formula; symmetry; theory; volume [Å³ per atom]
monoclinic Hg3TaOF5; Cm, No. 8; r2SCAN+rVV10; 16
TbBiNb2O8; P2; r2SCAN meta-GGA; 13